Calculated properties

| formula | case | functional | height of the hydrogen atom over the uppermost atoms of the pristine surface [Å] | H–Si NN distance [Å] | H–Mo NN distance [Å] | distance d_H–H to the nearest neighbouring H of the overlayer [Å] | Bader charge of the hydrogen atom [e] |
|---|---|---|---|---|---|---|---|
| transition state for diffusion of H into the Mo/Si-terminated tetragonal MoSi2(110) surface | the most weakly bound atom of an adsorbed layer of 9.3 H atoms/nm² (5 per cell), with the others left on the surface, between its most stable site on the surface and that up to 2.15 Å deep | rev-vdW-DF2 | -0.19 | 1.70 | 1.73 | 2.46 | -0.56 |